Calculated properties

We ran DFT-PBE on NiPd (space group P-3m1) and found that its average DOS within approximately ±0.2 eV of the Fermi level is 1.987 states/eV per atom, its Fermi-surface average of vF is 1.962 10⁵ m/s, its spin polarization near EF is -75.13 %, its Voigt–Reuss–Hill shear modulus is 50.27 GPa, its Young's modulus (Voigt–Reuss–Hill average) is 137.5 GPa and its single-crystal elastic constant C11 is 248.9 GPa.